Calculated properties

We ran DFT-PBEsol on anatase-type ZrO2 in I41/amd and found that its lattice parameter along the a axis is 4.000 Å, its lattice parameter c is 10.65 Å, its ρ_calc is 4.805 g/cc, its mean nearest-neighbour distance is 2.066 Å and its shortest interatomic contact is 2.066 Å. When ZrO2 (phase not stated) is measured, the density is 5.827 g/cm³.
When the rhombohedral yttrium oxyfluoride(0001) surface (film 6.3 angstroms in thickness) is calculated with DFT-PBEsol, the ionization potential is 6.39 eV.
When the neutral Cu interstitial in trigonal PbSn2SSe2 in P-3m1 (24-atom supercell, referenced to the pure elements) is calculated with WC (remark: doubtful: it includes the strain energy of another functional's geometry), the defect formation enthalpy ΔHf is 1.30 eV.
We ran AM05 on Se substituting for P in Zr2Ge2PCl in P4mm (1 in 4) (remark: doubtful) and found that its average DOS within approximately ±0.4 eV of the Fermi level is 0.282 states/eV per atom.
We ran DFT-PBEsol on a neutral Ga vacancy (site 2 of 5) in Ga5AlN6 in Cm (36-atom cell) (remark: doubtful) and found that its M_tot per cell is 2.999 Bohr magnetons.
When a free-standing 2D crystal of hexagonal ordered InSe0.5S0.5 in P63mc (1 monolayer) is calculated with HSE06@PBE (remark: doubtful), the E_vac − E_CBM is 4.28 eV.
When orthorhombic CaMgF4 in Cmmm is calculated with PBE+D3, the cell volume per atom is 13.9 A^3/atom.
When the tetragonal ordered Sc0.5Al0.5N(001) surface in I41/amd (film 8.4 angstroms in thickness) is calculated with DFT-PBEsol, the surface energy γ is 1.55 J m⁻².
We ran DFT-PBEsol on In substituting for Si (next to 5 Ge, 1 Mo and 4 W) in MoW3Ge4Si4 in I4mm (5% In) and found that its average DOS within approximately ±0.4 eV of the Fermi level is 0.205 states/eV per atom.
We ran PBE+D3(BJ) on a free-standing 2D crystal of trigonal vanadium diselenide (VSe2) in P-3m1 (2 monolayers) and found that its magnetic moment per atom is 0.17 μB/atom.
We ran DFT-PBE on Sb substituting for Si (next to 4 Ge, 3 Nb, 1 Si and 2 W) in NbWGeSi3 in Pm (1 in 12) (remark: doubtful: it includes the strain energy of another functional's geometry) and found that its substitution energy is 1.74 eV.
When the tetragonal AgO4I(110) surface in I-42m (film 11.1 angstroms in thickness) is calculated with HSE06@PBE, the E_vac − E_CBM is 5.93 eV.
We ran DFT-PBE on a (001) slab of karrooite (magnesium dititanate) (film 10.1 angstroms in thickness) and found that its ionization potential is 6.13 eV.
We ran DFT-PBE on a (010) surface slab of YScInN3 (slab thickness of about 7 Å, indexed in the ordered cell, Y atoms nearest the surface replaced with Al) and found that its computed Eg^dir is 0.972 eV.
When the orthorhombic PtNi3Al4(100) surface in Cmmm (film 8.7 angstroms in thickness) is calculated with PET-OMat-S (machine-learned potential), the surface energy γ is 2.02 J m⁻².
When the rhombohedral RhCo(10-10) surface in R-3m (film 6.0 angstroms in thickness) is calculated with DFT-PBEsol, the mean nearest-neighbour distance is 2.462 Å, the slab thickness between the outermost nuclei is 5.066 Å and the shortest interatomic contact is 2.374 Å.
We ran DFT-r2SCAN on a neutral Al vacancy (site 1 of 6) in orthorhombic Ti2TaNbAl12 in Pmmm (32-atom supercell, referenced to the pure elements) and found that its defect formation enthalpy ΔHf is 2.57 eV.
We ran RPBE on the (100) surface of HfO2 in P42/nmc (5.3 Å film) (remark: doubtful: it includes the strain energy of another functional's geometry) and found that its surface energy γ is 1.41 J m⁻².
When orthorhombic InGa3PAs2Sb in Pmm2 is calculated with DFT-PBE (remark: doubtful: it includes the strain energy of another functional's geometry), the ΔEf is -0.26 eV atom⁻¹.
We ran HSE06@PBE on the trigonal ordered CdSe0.5Te0.5(11-20) surface in P3m1 (film 8.9 angstroms in thickness) and found that its computed Eg^dir is 2.253 eV.
When a free-standing 2D crystal of gallium(II) sulfide (GaS) is calculated with HSE06@PBE, the computed widest DOS gap near the Fermi level EF is 3.320 eV and the computed HOMO-LUMO gap is 3.320 eV.
When a neutral Ge vacancy (site 3 of 5) in GeC in P3m1 (30-atom cell) is calculated with DFT-PBEsol, the mean outward displacement of first-shell atoms from the defect site is 0.203 Å and the maximum host-atom displacement is 0.214 Å.
We ran WC on a (100) film of SnSb (about 15 Å thick) (remark: doubtful) and found that its average DOS within approximately ±0.2 eV of the Fermi level is 0.427 states/eV per atom.
We ran DFT-PBEsol on a (110) surface slab of Au2Al (~9 Å thick) and found that its computed Eg is 0.00 eV.
We ran DFT-PBE on S substituting for N (site 1 of 2) in β-Si3N4 in P63/m (1 in 16) and found that its lattice parameter along the a axis is 7.773 Å, its lattice parameter c is 2.982 Å, its mean distance between the dopant and its 3 nearest neighbours is 2.140 Å and its ΔV_atom/V_atom is 4.952 %.
We ran DFT-PBE on the trigonal Al3PAs2(11-20) surface in P3m1 (film 8.0 angstroms in thickness) and found that its surface energy γ is 0.74 J m⁻².
When a neutral Ba interstitial in Ba7Ga4As9 in Pmmn (40-atom cell, from the pure elements) is calculated with AM05 (remark: doubtful: it includes the strain energy of another functional's geometry), the defect formation enthalpy ΔHf is 1.54 eV.
We ran DFT-r2SCAN on the (100) surface of Ru4Cu3Al3 in C2/m (7.3 Å film) (remark: doubtful: the cells may differ in a second way, such as a distortion that only some of them made, so their differences needn't come from the stated change) and found that its surface energy γ is 1.50 J m⁻².
When a sheet of Bi2Sb2Te5Se in Cm (2 layers) is calculated with DFT (LDA) (remark: doubtful), the E_vac − E_CBM is 4.87 eV.
When an As-for-Te substitution (site 2 of 4) in trigonal GeBi4Te7 in P-3m1 (doped with 4.76% arsenic) is calculated with rev-vdW-DF2, the lattice parameter along the a axis is 4.365 Å, the lattice parameter c is 23.81 Å, the mean distance between the dopant and its 6 nearest neighbours is 3.076 Å and the ΔV_atom/V_atom is -1.820 %.
When a Cl-for-O substitution (next to 1 Ti) in tetragonal TiV2MoO10 in P4 (substituted fraction x = 1/20) is calculated with DFT-PBEsol, the computed widest DOS gap near the Fermi level EF is 1.195 eV and the computed HOMO-LUMO gap is 0.000 eV.
When the trigonal Ni2In3(10-10) surface in P-3m1 (film 3.8 angstroms in thickness) is calculated with DFT-PBEsol, the surface energy γ is 1.44 J m⁻².